Relaxed structures from a DFT study of interstitial Ti at the Lomer edge dislocation in Ge (Fd-3m)

They can include metastable forms and reference structures, such as a clean host or a free molecule. Learned potentials proposed many of the starting structures, and made any amorphous part.

The defect in the dipole's cell (Ge560Ti, charge +2, net moment 2 μB), relaxed in r2SCAN:
561
Lattice="19.962 -20.1924 -2.0262 19.9653 20.1924 1.9898 0 0 16.0607" pbc="T T T"
Ge 20.069 -18.007 -0.013
Ge 22.173 -16.574 -0.02
Ge 18.175 -16.54 -0.02
Ge 20.49 -12.268 -0.02
Ge 24.501 -12.267 -0.024
Ge 16.589 -12.208 -0.016
Ge 12.658 -12.085 -0.013
Ge 10.642 -10.764 -0.01
Ge 14.662 -10.763 -0.015
Ge 18.561 -10.79 -0.017
Ge 22.499 -10.818 -0.023
Ge 26.567 -10.846 -0.025
Ge 8.65 -6.777 -0.008
Ge 12.642 -6.774 -0.012
Ge 16.517 -6.61 -0.015
Ge 20.389 -6.491 -0.02
Ge 24.416 -6.453 -0.024
Ge 32.579 -6.36 -0.028
Ge 28.537 -6.313 -0.027
Ge 10.644 -5.477 -0.01
Ge 6.788 -5.265 -0.009
Ge 14.507 -5.268 -0.012
Ge 18.352 -5.056 -0.017
Ge 22.328 -5.031 -0.02
Ge 26.385 -4.955 -0.025
Ge 34.728 -5.005 -0.036
Ge 30.573 -4.767 -0.028
Ge 9.403 -1.313 -0.011
Ge 11.893 -1.317 -0.009
Ge 5.657 -0.818 -0.004
Ge 15.649 -0.824 -0.015
Ge 1.649 -0.721 -0.002
Ge 19.68 -0.747 -0.017
Ge 23.72 -0.692 -0.02
Ge 33.393 -0.553 -0.033
Ge 37.563 -0.615 -0.031
Ge 27.823 -0.549 -0.024
Ge 19.721 -19.416 1.993
Ge 18.358 -15.125 1.99
Ge 22.342 -15.146 1.99
Ge 20.397 -13.694 1.987
Ge 24.431 -13.731 1.985
Ge 16.518 -13.577 1.992
Ge 10.643 -9.428 1.998
Ge 14.662 -9.424 1.993
Ge 18.559 -9.397 1.991
Ge 22.496 -9.367 1.985
Ge 26.562 -9.344 1.983
Ge 30.588 -9.35 1.984
Ge 8.628 -8.106 2
Ge 12.656 -8.104 1.996
Ge 16.587 -7.979 1.993
Ge 20.486 -7.917 1.988
Ge 24.495 -7.918 1.984
Ge 28.572 -7.828 1.983
Ge 10.644 -4.178 1.998
Ge 6.875 -3.907 2.001
Ge 14.419 -3.908 1.996
Ge 18.166 -3.641 1.99
Ge 22.147 -3.599 1.987
Ge 26.256 -3.494 1.983
Ge 34.887 -3.508 2.011
Ge 30.581 -3.238 1.983
Ge 8.875 -2.599 1.997
Ge 12.417 -2.604 2
Ge 5.206 -2.21 2.004
Ge 16.094 -2.219 1.994
Ge 20.043 -2.153 1.991
Ge 24.061 -2.108 1.988
Ge 28.221 -1.965 1.983
Ge 32.945 -1.961 1.97
Ge 8.283 1.974 2.002
Ge 13.013 1.967 1.996
Ge 4.122 2.124 2.008
Ge 17.18 2.109 1.992
Ge 21.201 2.155 1.989
Ge 25.153 2.222 1.987
Ge 36.068 2.232 1.97
Ge 28.836 2.604 1.978
Ge 32.383 2.604 1.98
Ge 10.647 3.24 1.999
Ge 6.314 3.502 2.002
Ge 14.982 3.492 1.996
Ge 19.095 3.598 1.993
Ge 23.078 3.641 1.99
Ge 26.831 3.907 1.982
Ge 34.383 3.912 1.976
Ge 30.609 4.178 1.979
Ge 8.615 7.824 2
Ge 12.663 7.821 1.997
Ge 16.746 7.913 1.995
Ge 20.759 7.917 1.991
Ge 24.661 7.98 1.986
Ge 28.594 8.105 1.982
Ge 10.637 9.329 1.998
Ge 14.676 9.335 1.996
Ge 18.746 9.363 1.993
Ge 22.686 9.397 1.987
Ge 26.587 9.425 1.985
Ge 20.949 13.643 1.994
Ge 24.748 13.578 1.985
Ge 16.809 13.698 1.996
Ge 19.02 15.096 1.982
Ge 22.928 15.154 1.988
Ti 17.055 16.706 1.995
Ge 37.172 -2.023 2.058
Ge 20.059 -18.018 4.008
Ge 22.166 -16.58 3.995
Ge 18.17 -16.544 3.994
Ge 20.49 -12.268 3.996
Ge 24.501 -12.266 3.992
Ge 16.589 -12.208 3.999
Ge 12.658 -12.085 4.002
Ge 10.642 -10.764 4.005
Ge 14.662 -10.763 4
Ge 18.56 -10.79 3.998
Ge 22.498 -10.818 3.993
Ge 26.568 -10.846 3.991
Ge 8.646 -6.776 4.008
Ge 12.641 -6.774 4.003
Ge 16.517 -6.61 4
Ge 20.39 -6.49 3.995
Ge 24.42 -6.451 3.991
Ge 28.545 -6.309 3.989
Ge 32.634 -6.322 3.993
Ge 10.642 -5.478 4.006
Ge 6.782 -5.267 4.008
Ge 14.506 -5.268 4.004
Ge 18.352 -5.056 3.998
Ge 22.33 -5.031 3.995
Ge 26.39 -4.955 3.991
Ge 34.795 -4.987 3.997
Ge 30.593 -4.776 3.989
Ge 9.401 -1.313 4.006
Ge 11.892 -1.316 4.007
Ge 5.65 -0.817 4.014
Ge 15.649 -0.824 4.001
Ge 1.629 -0.734 4.026
Ge 19.679 -0.747 3.999
Ge 23.72 -0.692 3.996
Ge 27.822 -0.55 3.992
Ge 33.375 -0.557 3.985
Ge 7.874 0.558 4.01
Ge 13.422 0.553 4.003
Ge 3.779 0.706 4.015
Ge 17.524 0.693 4
Ge 21.564 0.748 3.997
Ge 25.595 0.826 3.995
Ge 35.596 0.838 3.973
Ge 29.357 1.316 3.987
Ge 31.85 1.318 3.986
Ge 10.643 4.774 4.007
Ge 6.439 4.962 4.01
Ge 14.85 4.953 4.003
Ge 18.914 5.031 4
Ge 22.894 5.058 3.997
Ge 26.743 5.268 3.99
Ge 34.474 5.272 3.984
Ge 30.609 5.479 3.986
Ge 8.594 6.308 4.008
Ge 12.693 6.304 4.006
Ge 16.822 6.448 4.004
Ge 20.854 6.49 3.999
Ge 24.73 6.61 3.993
Ge 28.609 6.774 3.99
Ge 32.605 6.777 3.984
Ge 14.668 10.833 4.007
Ge 18.742 10.815 4
Ge 22.696 10.786 3.999
Ge 26.59 10.764 3.993
Ge 24.663 12.211 3.995
Ge 12.651 12.342 4.021
Ge 16.733 12.261 4.02
Ge 20.757 12.256 4.023
Ge 19.165 16.611 4.023
Ge 23.1 16.558 4.005
Ge 21.24 18.07 3.993
Ge 37.514 -0.631 4.066
Ge 19.689 -19.44 6.004
Ge 18.357 -15.127 6.003
Ge 22.341 -15.147 6.001
Ge 20.396 -13.695 6.001
Ge 24.43 -13.732 5.998
Ge 16.517 -13.578 6.006
Ge 10.644 -9.428 6.013
Ge 14.662 -9.424 6.008
Ge 18.56 -9.397 6.006
Ge 22.497 -9.366 6
Ge 26.565 -9.342 5.997
Ge 30.596 -9.342 5.997
Ge 8.628 -8.107 6.016
Ge 12.656 -8.104 6.011
Ge 16.588 -7.979 6.008
Ge 20.487 -7.916 6.003
Ge 24.497 -7.917 5.999
Ge 28.576 -7.827 5.997
Ge 10.643 -4.177 6.013
Ge 6.872 -3.906 6.016
Ge 14.418 -3.907 6.011
Ge 18.167 -3.641 6.005
Ge 22.148 -3.598 6.002
Ge 26.26 -3.493 5.998
Ge 34.929 -3.501 5.992
Ge 30.594 -3.239 5.996
Ge 8.872 -2.6 6.012
Ge 12.416 -2.604 6.015
Ge 5.197 -2.217 6.018
Ge 16.094 -2.22 6.009
Ge 20.044 -2.154 6.006
Ge 24.063 -2.109 6.003
Ge 37.136 -2.128 6.008
Ge 28.228 -1.966 5.999
Ge 32.962 -1.971 5.993
Ge 8.28 1.973 6.018
Ge 13.013 1.967 6.011
Ge 4.117 2.12 6.024
Ge 17.18 2.109 6.008
Ge 21.201 2.154 6.005
Ge 25.152 2.222 6.002
Ge 36.063 2.226 5.99
Ge 28.833 2.605 5.994
Ge 32.38 2.602 5.995
Ge 10.646 3.239 6.014
Ge 6.311 3.5 6.017
Ge 14.982 3.492 6.012
Ge 19.095 3.598 6.008
Ge 23.078 3.642 6.005
Ge 26.829 3.908 5.998
Ge 34.379 3.91 5.99
Ge 30.607 4.178 5.994
Ge 8.614 7.823 6.017
Ge 12.663 7.82 6.014
Ge 16.746 7.914 6.012
Ge 20.759 7.918 6.005
Ge 24.663 7.979 6.002
Ge 28.595 8.104 5.998
Ge 10.636 9.326 6.018
Ge 14.676 9.334 6.017
Ge 18.745 9.365 6.011
Ge 22.689 9.394 6.007
Ge 26.588 9.424 6.001
Ge 24.737 13.582 6.002
Ge 16.821 13.736 6.015
Ge 20.859 13.708 6.012
Ge 22.9 15.137 6.007
Ge 18.908 15.162 6.013
Ge 20.057 -18.019 8.002
Ge 22.164 -16.581 8.005
Ge 18.17 -16.544 8.01
Ge 20.49 -12.268 8.009
Ge 24.501 -12.266 8.005
Ge 16.589 -12.208 8.014
Ge 12.659 -12.086 8.017
Ge 10.642 -10.765 8.02
Ge 14.662 -10.764 8.015
Ge 18.561 -10.79 8.013
Ge 22.499 -10.818 8.007
Ge 26.568 -10.845 8.004
Ge 8.646 -6.776 8.023
Ge 12.641 -6.774 8.018
Ge 16.517 -6.61 8.016
Ge 20.391 -6.49 8.01
Ge 24.421 -6.451 8.006
Ge 28.548 -6.308 8.003
Ge 32.646 -6.314 8.001
Ge 10.642 -5.478 8.021
Ge 6.781 -5.268 8.022
Ge 14.506 -5.268 8.019
Ge 18.353 -5.056 8.013
Ge 22.33 -5.032 8.01
Ge 26.392 -4.955 8.006
Ge 34.804 -4.968 7.998
Ge 30.598 -4.777 8.002
Ge 9.399 -1.314 8.02
Ge 11.891 -1.316 8.021
Ge 5.643 -0.82 8.026
Ge 15.648 -0.824 8.016
Ge 1.614 -0.739 8.028
Ge 19.68 -0.747 8.014
Ge 23.72 -0.692 8.01
Ge 37.493 -0.682 7.997
Ge 27.823 -0.55 8.006
Ge 33.382 -0.552 7.998
Ge 7.87 0.556 8.024
Ge 13.421 0.552 8.018
Ge 3.77 0.699 8.027
Ge 17.524 0.693 8.015
Ge 21.564 0.748 8.012
Ge 25.596 0.826 8.009
Ge 35.61 0.826 7.994
Ge 29.357 1.316 8.002
Ge 31.849 1.315 8.002
Ge 10.643 4.774 8.022
Ge 6.438 4.961 8.024
Ge 14.85 4.953 8.019
Ge 18.914 5.031 8.015
Ge 22.893 5.058 8.012
Ge 26.743 5.269 8.006
Ge 34.474 5.27 7.998
Ge 30.609 5.479 8.002
Ge 8.593 6.307 8.023
Ge 12.693 6.304 8.022
Ge 16.822 6.448 8.019
Ge 20.853 6.491 8.014
Ge 24.73 6.61 8.01
Ge 28.609 6.774 8.005
Ge 32.605 6.776 7.999
Ge 14.676 10.844 8.019
Ge 18.75 10.819 8.017
Ge 22.69 10.795 8.01
Ge 26.589 10.765 8.008
Ge 24.663 12.211 8.008
Ge 16.747 12.266 8.021
Ge 20.757 12.272 8.015
Ge 12.658 12.355 8.025
Ge 19.107 16.599 8.02
Ge 23.089 16.555 8.014
Ge 21.212 18.043 8.013
Ge 19.718 -19.418 10.015
Ge 18.358 -15.125 10.017
Ge 22.342 -15.146 10.012
Ge 20.397 -13.694 10.016
Ge 24.43 -13.732 10.011
Ge 16.518 -13.577 10.021
Ge 10.644 -9.429 10.027
Ge 14.662 -9.424 10.023
Ge 18.56 -9.397 10.021
Ge 22.497 -9.367 10.015
Ge 26.565 -9.342 10.012
Ge 30.596 -9.342 10.008
Ge 8.628 -8.107 10.03
Ge 12.656 -8.105 10.026
Ge 16.588 -7.98 10.023
Ge 20.487 -7.917 10.018
Ge 24.497 -7.917 10.013
Ge 28.576 -7.827 10.01
Ge 10.643 -4.177 10.028
Ge 6.872 -3.906 10.029
Ge 14.418 -3.908 10.026
Ge 18.167 -3.641 10.02
Ge 22.148 -3.599 10.017
Ge 26.26 -3.493 10.013
Ge 34.929 -3.5 10.004
Ge 30.594 -3.239 10.008
Ge 8.872 -2.6 10.027
Ge 12.416 -2.604 10.029
Ge 5.197 -2.217 10.032
Ge 16.094 -2.22 10.024
Ge 20.044 -2.154 10.021
Ge 24.063 -2.109 10.018
Ge 37.136 -2.127 9.985
Ge 28.228 -1.966 10.013
Ge 32.962 -1.971 10.002
Ge 8.28 1.973 10.03
Ge 13.012 1.967 10.026
Ge 4.117 2.121 10.031
Ge 17.18 2.109 10.023
Ge 21.201 2.154 10.02
Ge 25.151 2.223 10.017
Ge 36.062 2.227 10
Ge 28.833 2.605 10.01
Ge 32.38 2.602 10.009
Ge 10.645 3.238 10.028
Ge 6.31 3.5 10.03
Ge 14.982 3.491 10.026
Ge 19.096 3.598 10.023
Ge 23.077 3.642 10.02
Ge 26.829 3.908 10.013
Ge 34.379 3.91 10.007
Ge 30.607 4.178 10.01
Ge 8.616 7.825 10.03
Ge 12.666 7.824 10.028
Ge 16.748 7.916 10.025
Ge 20.76 7.919 10.021
Ge 24.661 7.982 10.016
Ge 28.594 8.105 10.013
Ge 10.638 9.33 10.028
Ge 14.679 9.34 10.027
Ge 18.748 9.366 10.024
Ge 22.686 9.4 10.017
Ge 26.587 9.425 10.015
Ge 24.736 13.582 10.015
Ge 16.823 13.739 10.024
Ge 20.86 13.701 10.021
Ge 22.898 15.134 10.018
Ge 18.916 15.155 10.02
Ge 37.509 -0.634 11.933
Ge 20.069 -18.008 12.021
Ge 22.172 -16.574 12.021
Ge 18.176 -16.541 12.024
Ge 20.49 -12.268 12.025
Ge 24.501 -12.267 12.02
Ge 16.589 -12.208 12.029
Ge 12.658 -12.085 12.032
Ge 10.642 -10.764 12.035
Ge 14.662 -10.763 12.03
Ge 18.561 -10.79 12.028
Ge 22.499 -10.818 12.022
Ge 26.567 -10.846 12.018
Ge 8.646 -6.777 12.037
Ge 12.641 -6.774 12.033
Ge 16.517 -6.61 12.03
Ge 20.39 -6.491 12.025
Ge 24.42 -6.452 12.021
Ge 28.545 -6.309 12.018
Ge 32.634 -6.321 12.009
Ge 10.642 -5.478 12.035
Ge 6.782 -5.267 12.036
Ge 14.506 -5.268 12.034
Ge 18.353 -5.057 12.028
Ge 22.33 -5.032 12.025
Ge 26.39 -4.955 12.02
Ge 34.795 -4.987 11.998
Ge 30.592 -4.775 12.015
Ge 9.401 -1.313 12.034
Ge 11.892 -1.316 12.036
Ge 5.649 -0.817 12.037
Ge 15.648 -0.824 12.031
Ge 1.63 -0.732 12.03
Ge 19.679 -0.747 12.029
Ge 23.72 -0.692 12.025
Ge 33.374 -0.557 12.009
Ge 27.822 -0.55 12.02
Ge 7.874 0.558 12.038
Ge 13.422 0.553 12.033
Ge 3.779 0.707 12.038
Ge 17.524 0.693 12.03
Ge 21.564 0.748 12.027
Ge 25.595 0.826 12.024
Ge 35.595 0.838 12.015
Ge 29.356 1.316 12.018
Ge 31.849 1.318 12.017
Ge 10.643 4.774 12.035
Ge 6.438 4.961 12.037
Ge 14.85 4.953 12.033
Ge 18.914 5.032 12.03
Ge 22.893 5.059 12.028
Ge 26.743 5.269 12.021
Ge 34.473 5.272 12.014
Ge 30.609 5.479 12.017
Ge 8.593 6.307 12.036
Ge 12.693 6.303 12.033
Ge 16.822 6.448 12.031
Ge 20.853 6.492 12.029
Ge 24.73 6.61 12.023
Ge 28.609 6.774 12.02
Ge 32.605 6.777 12.014
Ge 14.676 10.845 12.034
Ge 18.75 10.819 12.031
Ge 22.69 10.795 12.025
Ge 26.589 10.765 12.023
Ge 24.663 12.211 12.021
Ge 16.747 12.267 12.028
Ge 20.758 12.272 12.026
Ge 12.657 12.355 12.03
Ge 19.107 16.6 12.021
Ge 23.089 16.555 12.023
Ge 21.212 18.043 12.022
Ge 37.178 -2.033 13.937
Ge 19.744 -19.406 14.034
Ge 18.359 -15.125 14.034
Ge 22.344 -15.145 14.031
Ge 20.398 -13.693 14.032
Ge 24.432 -13.731 14.028
Ge 16.518 -13.577 14.037
Ge 10.643 -9.429 14.043
Ge 14.662 -9.424 14.038
Ge 18.56 -9.397 14.036
Ge 22.496 -9.368 14.03
Ge 26.562 -9.344 14.027
Ge 30.589 -9.349 14.021
Ge 8.628 -8.107 14.045
Ge 12.656 -8.104 14.041
Ge 16.587 -7.98 14.038
Ge 20.486 -7.917 14.034
Ge 24.495 -7.918 14.029
Ge 28.572 -7.828 14.024
Ge 10.645 -4.178 14.043
Ge 6.876 -3.907 14.043
Ge 14.419 -3.908 14.041
Ge 18.166 -3.641 14.035
Ge 22.147 -3.599 14.032
Ge 26.255 -3.495 14.028
Ge 34.876 -3.513 13.987
Ge 30.58 -3.238 14.021
Ge 8.875 -2.599 14.042
Ge 12.418 -2.604 14.044
Ge 5.207 -2.21 14.046
Ge 16.095 -2.22 14.039
Ge 20.043 -2.153 14.036
Ge 24.061 -2.108 14.033
Ge 28.22 -1.965 14.028
Ge 32.941 -1.959 14.025
Ge 8.283 1.973 14.045
Ge 13.013 1.967 14.041
Ge 4.121 2.124 14.046
Ge 17.18 2.109 14.038
Ge 21.201 2.155 14.035
Ge 25.152 2.222 14.032
Ge 36.068 2.232 14.019
Ge 28.835 2.605 14.026
Ge 32.383 2.603 14.024
Ge 10.647 3.24 14.043
Ge 6.314 3.502 14.045
Ge 14.982 3.492 14.041
Ge 19.096 3.598 14.038
Ge 23.078 3.642 14.035
Ge 26.831 3.908 14.029
Ge 34.382 3.912 14.022
Ge 30.609 4.178 14.025
Ge 8.614 7.823 14.043
Ge 12.663 7.82 14.041
Ge 16.746 7.914 14.039
Ge 20.759 7.918 14.037
Ge 24.662 7.98 14.031
Ge 28.595 8.104 14.028
Ge 10.637 9.327 14.039
Ge 14.676 9.334 14.036
Ge 18.745 9.366 14.036
Ge 22.688 9.396 14.029
Ge 26.587 9.424 14.029
Ge 24.737 13.582 14.029
Ge 16.822 13.738 14.034
Ge 20.859 13.708 14.031
Ge 22.9 15.137 14.029
Ge 18.911 15.163 14.024
Ge 13.422 0.553 16.048
Ge 17.524 0.693 16.045
Ge 21.565 0.748 16.043
Ge 25.596 0.826 16.039
Ge 35.624 0.83 16.024
Ge 29.363 1.313 16.033
Ge 31.859 1.317 16.033
Ge 14.85 4.953 16.049
Ge 18.914 5.031 16.045
Ge 22.894 5.058 16.043
Ge 26.742 5.269 16.036
Ge 34.473 5.273 16.029
Ge 30.609 5.479 16.032
Ge 12.693 6.304 16.049
Ge 16.822 6.448 16.047
Ge 20.854 6.49 16.044
Ge 24.729 6.61 16.039
Ge 28.609 6.774 16.035
Ge 32.605 6.778 16.03
Ge 14.669 10.834 16.045
Ge 18.742 10.816 16.047
Ge 22.695 10.788 16.038
Ge 26.59 10.764 16.037
Ge 24.663 12.211 16.035
Ge 12.652 12.343 16.034
Ge 16.733 12.263 16.03
Ge 20.756 12.259 16.02
Ge 19.179 16.609 16.017
Ge 23.103 16.557 16.033
Ge 21.249 18.073 16.039
Ge 7.878 0.559 16.054
Ge 3.793 0.711 16.057
Ge 10.644 4.774 16.051
Ge 6.439 4.962 16.054
Ge 8.594 6.308 16.052
